1. low-density a-InGaZnO4 (ρ = 4.75 g/cm³), O atom (bonded to 3 In and 1 Ga; 3.66 Å from the defect) at an O vacancy holding one H (charge -1; as H on metal; the missing O was bonded to 1 In, 1 Ga and 1 Zn; nearest metals Zn at 1.6 Å, Ga at 2.0 Å, In at 2.5 Å, Ga at 3.2 Å and Zn at 3.7 Å): LAK on r²SCAN geometries (remark: such values missed their lab check; a learned potential made the glass; metals trap two of the electrons, and in HSE06 such forms are almost never as stable as charge +1; the sign means little, as η is near 1) NQCC C_Q for ¹⁷O 2.29 MHz